DD-r2SCANH predicts that Au at the Al position (Au_Al) in 2H-copper(I) aluminate (space group P63/mmc) (substitution level 1/8) (remark: doubtful: the run may have ended in a false, metastable or unconverged electronic or spin state) has a calculated widest band gap in the vicinity of the Fermi level of 1.386 eV, a calculated ε(lowest unoccupied) − ε(highest occupied) of 0.000 eV, a total spin magnetic moment of the cell of 0.222 Bohr magnetons and a largest atomic spin magnetic moment of 0.144 Bohr magnetons.
AK13 predicts that Zn at the Al position (Zn_Al) (site 1 of 2) in aluminium titanate (space group Cmc21) (substitution level 1/12) has a calculated widest band gap in the vicinity of the Fermi level of 2.813 eV and a calculated ε(lowest unoccupied) − ε(highest occupied) of 0.411 eV.